{"formula": "2×1-reconstructed Si(001), otherwise Cl-terminated", "case": "reaction SiH2Cl2(g) → SiHCl2* + H* (dissociative adsorption) at the two atoms of one dimer (bare Si and bare Si), 2.36 nm² cell", "xc": "r2SCAN+rVV10", "d(Si–Si) at the TS (bond formed) [Å]": 2.82, "transition-state interatomic distance of the H–Si bond made in the reaction [Å]": 1.61, "transition-state interatomic distance of the Si–H bond broken in the reaction [Å]": 1.70, "lower bound on ν‡ (imaginary mode, absolute value) [1/cm]": 86}
{"formula": "amorphous 1:1:4 indium-gallium-zinc oxide", "case": "O atom (neighbours Zn at 1.99 Å (which has 3 O), In at 2.16 Å (5 O), Zn at 2.16 Å (4 O), In at 2.39 Å (6 O); 2.31 Å from the defect) at an O vacancy holding two H (charge +1; as two H on metals; the missing O was bonded to 2 In and 2 Zn; nearest metals Zn at 2.0 Å, In at 2.0 Å, Zn at 2.2 Å, In at 2.9 Å and Ga at 3.0 Å)", "xc": "HSE06 on r2SCAN geometries", "remark": "a learned potential made the glass; the structure isn't a minimum in HSE06; this form is never the stable one in HSE06", "one-third of the trace of the ¹⁷O hyperfine tensor [MHz]": -57.0, "¹⁷O hyperfine principal value (smallest in magnitude) [MHz]": -25.0, "intermediate-magnitude principal value of the ¹⁷O hyperfine tensor [MHz]": -25.0, "principal value of A(¹⁷O) with the largest magnitude [MHz]": -120}
{"formula": "sphalerite-type cadmium(II) telluride", "case": "Hᵢ center, charge -1, C2v symmetry, local vibrational mode: the highest of 3, an asymmetric Cd-H-Cd stretch", "xc": "RPBE at r2SCAN's lattice", "harmonic vibrational frequency (64-site supercell, single k-point) [1/cm]": 1078}
{"formula": "Cr interstitial inside the layer of free-standing monolayer 2H-WSe₂", "xc": "HSE06", "remark": "the same atoms are lower as another defect; such sites, shapes and spins missed their lab check", "net spin magnetic moment (q = +2) [Bohr magnetons]": 0.0, "d(Cr–W) to the nearest neighbour at q = +2 [Å]": 2.32, "net Bader charge of Cr in the +2 charge state [e]": 0.70, "net spin magnetic moment (q = +1) [Bohr magnetons]": 1, "d(Cr–W) to the nearest neighbour at q = +1 [Å]": 2.32, "net Bader charge of Cr in the +1 charge state [e]": 0.72}
{"formula": "AlMe2Cl adsorbed on α-quartz SiO2(0001) with 9.7 geminal silanols per nm²", "case": "coverage 0.70 per nm², intact", "xc": "ωB97M-V//r2SCAN+rVV10", "remark": "the same calculation in r2SCAN+rVV10 missed its lab check", "adsorption energy with respect to 1/2 (AlMe2Cl)2(g) [eV]": -0.58}
{"formula": "gas-phase dissociative ionization e⁻ + AsH2(OEt) → AsH2 + OEt⁺ (rearranged) + 2 e⁻", "xc": "ωB97M-V//ωB97X-D3(BJ)", "remark": "not checked against measurements", "E_th (thermochemical, 0 K) [eV]": 9.04}
{"formula": "hydroxylated monoclinic ZrO2(-111), with 4.5 bridging OH per nm²", "case": "reaction O-H* + Hf(NMe2)4 → O-Hf(NMe2)3* + HNMe2 (Hf(NMe2)4 = tetrakis(dimethylamido)hafnium), 1.33 nm² cell", "xc": "r2SCAN+rVV10", "remark": "not checked against measurements", "reaction energy from the separated reactants to the separated products [eV]": -3.22}
{"formula": "surface step CHCHCHCHCCHC* + O* → CCHCHCHCCHC* + OH* on the (111) face of rhodium", "xc": "r2SCAN+rVV10//rev-vdW-DF2", "remark": "not checked against measurements; the slab's lower magnetic state isn't used", "surface reaction energy ΔE, each adsorbate in its own cell [eV]": 0.00}
{"formula": "amorphous 3:2:1 indium-gallium-zinc oxide", "case": "In atom (bonded to 5 O at 2.06 to 2.44 Å), defect-free, quenched sample 2", "xc": "HSE06 on r2SCAN geometries", "remark": "such values missed their lab check, which had only other elements; a learned potential made the glass; the sign means little, as η is near 1", "¹¹⁵In quadrupole coupling C_Q (eQV_zz/h) [MHz]": 216}
{"formula": "dissociative electron attachment to gas-phase SnH₃(vinyl) yielding SnH₃⁻ and neutral C₂H₃", "xc": "B2GP-PLYP-D3(BJ)//ωB97X-D3(BJ)", "remark": "not checked against measurements", "E_th (thermochemical, 0 K) [eV]": 1.43}
{"formula": "the gas-phase protolysis Mo(CH2CHCH2)Cp(CO)2 + HCl → Mo(CH2CHCH2)Cl(CO)2 + CpH", "xc": "transition-state theory with Eckart tunneling on ωB97M-V//ωB97X-D3(BJ)", "remark": "this method missed its lab check on rates", "log₁₀ reaction probability per collision (100 °C, high-pressure limit)": -22.4, "log₁₀ reaction probability per collision (200 °C, high-pressure limit)": -18.6, "log₁₀ reaction probability per collision (300 °C, high-pressure limit)": -16.0, "log₁₀ reaction probability per collision (400 °C, high-pressure limit)": -14.2}
{"formula": "gaseous TiCl4(CO)⁺", "case": "doublet, cation of: carbonyltetrachlorotitanium", "xc": "ωB97X-D3(BJ)", "highest Hirshfeld-partitioned spin population at a single Cl center": 0.50, "spin population (Hirshfeld) of coordinated CO": 0.00}
{"formula": "first transition state in the aqueous cleavage of the Si-O bond of Si(CH3)2F-OSiH3 (a cluster model of a low-k organosilicate) by OH⁻", "case": "3 further explicit waters, etchant at 1 mol/L, associative path; at this point: Si-O forms", "xc": "ωB97M-V/SMD//B3LYP-D4", "Wiberg bond order (WBO) of the silicon–oxygen bond to the leaving group": 0.74, "net atomic charge of the silicon centre from intrinsic atomic orbitals [e]": 1.77, "partial charge on the leaving oxygen from intrinsic atomic orbital analysis [e]": -1.01, "Wiberg bond index (WBI) for the incipient Si–O bond": 0.06}
{"formula": "MoBr₄ adsorbed on the Mo(321) surface", "xc": "detailed balance with unit sticking on optB88-vdW//rev-vdW-DF2", "remark": "the same calculation in rev-vdW-DF2 missed its lab check on binding energies", "log₁₀ of the desorption rate coefficient in s⁻¹ at 200 °C": -50.0, "log₁₀ of the desorption rate coefficient in s⁻¹ at 300 °C": -38.2, "log₁₀ of the desorption rate coefficient in s⁻¹ at 400 °C": -29.9}
{"formula": "an S vacancy near the interface of amorphous HfO2 on monolayer WS2", "case": "1.5 Å into the monolayer WS2 from interface 1, at a site bonded to 3 W", "xc": "TASK", "remark": "one site in one model; the same calculation in HSE06 missed its lab check", "defect level (0/-1) above the valence band edge of monolayer WS₂ [eV]": 1.54}
{"formula": "a 3-layer stack of MoSe2 in AbA BcB AbA stacking", "case": "sites lettered from the bottom, anions in capitals", "xc": "LDA", "remark": "not checked against measurements", "unit-cell parameter frozen at the single-layer value [Å]": 3.244, "electrostatic potential difference (vacuum above minus vacuum below) [mV]": 0.0, "out-of-plane polarization P_2D (positive upward) [pC/m]": 0.000}
{"formula": "Ru(0001)-(2×2) with 0.25 ML of O in hcp sites", "case": "C atom (in C5CrO5; bonded to O and Cr; one of 3 alike) of reacted Cr(CO)6 (split into C5CrO5 (on Ru) and CO (on Ru)), coverage 0.99 per nm²", "xc": "PBEsol ΔSCF on r2SCAN+rVV10 geometries", "remark": "its lab check passed, but had no case like this; other products may be lower", "C 1s core-electron binding energy (CEBE) from E_F on a scale anchored to one measured line [eV]": 285.84}
{"formula": "amorphous indium gallium oxide with an atomic In:Ga ratio of 3:1", "case": "O atom (bonded to 4 In; 3.54 Å from the defect) at an O vacancy (charge 0; the missing O was bonded to 4 In; nearest metals In at 1.9 Å, In at 2.1 Å, In at 2.3 Å, In at 3.0 Å and Ga at 3.2 Å)", "xc": "r2SCAN", "remark": "not checked against measurements; a learned potential made the glass; it may ionize in a larger cell; with the core hole its sign may differ", "initial-state O 1s core-level binding energy shift relative to the O average in the defect-free film [eV]": 0.58, "initial-state oxygen 1s core-electron binding energy minus that of the same atom without the defect [eV]": 0.07}
{"formula": "gaseous SiCl3(NH3)", "case": "name: amminetrichlorosilicon", "xc": "ωB97M-V//ωB97X-D3(BJ)", "Cl 3p component of the MO hosting the attached electron after dissociation of the anion [%]": 36, "Si 3s component of the MO hosting the attached electron after dissociation of the anion [%]": 32, "Si 3p component of the MO hosting the attached electron after dissociation of the anion [%]": 28, "root-mean-square radius of the orbital occupied by the excess electron in the dissociated anion [Å]": 2.0}
{"formula": "polar orthorhombic (Pca21) HfO2 with Mg on 3.12% of the cation sites and compensating vacancies on 1.56% of the O sites", "case": "(001) film at +3% biaxial strain, one quasi-random Hf31MgO63 cell, single domain, axis 1 the long one and 3 along the polarization as counted from fluorite", "xc": "PBEsol", "remark": "not checked against measurements", "C44 [GPa]": 75, "C55 [GPa]": 43, "C66 [GPa]": 86}
{"formula": "gaseous SiMe2(OtBu)⁺", "case": "singlet, cation of: (tert-butoxo)dimethylsilicon", "xc": "ωB97X-D3(BJ)", "q_Hirshfeld(Si) [e]": 0.71, "Hirshfeld charge on each CH3 ligand [e]": 0.10, "net charge on the t-BuO group from Hirshfeld population analysis [e]": 0.11}
{"formula": "monoclinic (P21/c) ZrO2 with Sr on 3.12% of the cation sites and compensating vacancies on 1.56% of the O sites", "case": "clamped to the polar phase's (001) plane at 0% biaxial strain, in its own lowest orientation, one quasi-random Zr31SrO63 cell", "xc": "r2SCAN", "remark": "not checked against measurements", "smallest pseudocubic lattice constant [Å]": 5.078, "intermediate pseudocubic lattice parameter [Å]": 5.297, "longest pseudocubic lattice parameter [Å]": 5.323}
{"formula": "the gas-phase reaction Co(acac)(CO)2 + NH3 → Co(NH2)(CO)2 + Hacac", "case": "acac: acetylacetonato", "xc": "r2SCAN-D4//PBE0-D3(BJ)", "remark": "not checked against measurements; a ground state's spin is unsure", "reaction enthalpy at 298 K [kJ/mol]": 135.7}
{"formula": "an isolated pair of neutral Si and Tl atoms", "case": "lowest electronic state found, relative to the separate atoms", "xc": "scalar-relativistic Hartree-Fock", "remark": "not checked against measurements", "interaction potential at an internuclear distance of 0.6 Å [eV]": 935.0, "interaction potential at an internuclear distance of 0.7 Å [eV]": 565.1, "interaction potential at an internuclear distance of 0.8 Å [eV]": 352.6, "interaction potential at an internuclear distance of 0.9 Å [eV]": 220.9}
{"formula": "amorphous ZrF₄", "case": "reaction Zr(hfac)2* + 2 F* → Zr vacancy + ZrF2(hfac)2(g) at a top Zr atom (originally bonded to 6 F), 1.39 nm² cell", "xc": "rev-vdW-DF2//r2SCAN+rVV10", "remark": "not checked against measurements; crowded by its periodic images; one site of one small amorphous model", "desorption energy of the volatile etch product [eV]": 2.49}
{"formula": "gas-phase reaction SiI3CH2CHCH2 → SiI2CHCHCH2 + HI", "xc": "CCSD(T)//PBE0-D3(BJ)", "remark": "not checked against measurements", "reaction enthalpy at 298 K [kJ/mol]": 278.5}
{"formula": "vacuum-separated Hf₀.₅Zr₀.₅O₂ (001) slab containing 6 cation planes and constructed from the non-centrosymmetric orthorhombic structure (space group Pca2_1)", "case": "polar axis c, Hf and Zr in alternate planes, in-plane lattice relaxed, with areas as cut, with 1 × (OH⁻ added on the positive face and H⁺ added on the negative face) per 26 Å² cell", "xc": "r2SCAN+rVV10", "remark": "not checked against measurements", "ratio of mid-film to bulk polar displacement along the bulk polar direction [%]": 109, "size of the in-plane polar shift between the cation and anion sublattices in the middle of the film [Å]": 0.004, "u_cation − u_anion at the slab center, projected on the normal pointing to the positive face [Å]": 0.316}
{"formula": "gaseous SiCl4", "case": "name: silicon tetrachloride", "xc": "r2SCAN-D4//ωB97X-D3(BJ)", "remark": "not checked against measurements", "VDE of the anion [eV]": 2.89}
{"formula": "reaction TiCl* + H* → Ti* + HCl* on Si-terminated C49-TiSi2(021) (axes a < c < b)", "xc": "harmonic transition-state theory on RPBE//rev-vdW-DF2", "lg(k_f/s⁻¹) at 200 °C, site-normalised, unit coverages": -13.1, "lg(k_f/s⁻¹) at 300 °C, site-normalised, unit coverages": -8.5, "lg(k_f/s⁻¹) at 400 °C, site-normalised, unit coverages": -5.2, "log10 of the backward rate constant in site⁻¹ s⁻¹ at 300 °C and unit coverages": 10.0}
{"formula": "bixbyite diindium trioxide", "case": "(C(O)–Al(In)) defect complex, in its lowest form at each charge", "xc": "HSE06", "remark": "it may have changed its form; not checked against measurements", "ΔE_f (q = +2, E_F = E_VBM) at a hydrostatic volume change ΔV/V_0 = +1.5% [meV]": -135}
{"formula": "gaseous AlCl2", "xc": "ωB97M-V//ωB97X-D3(BJ)", "GS spin multiplicity": 2}
{"formula": "gas-phase DEA pathway from InH(NH₂)₂ to the fragment anion NH₂⁻ and its neutral counterpart InH(NH₂)", "xc": "PBE0-D3(BJ)//ωB97X-D3(BJ)", "remark": "not checked against measurements", "E_th (thermochemical, 0 K) [eV]": 2.50}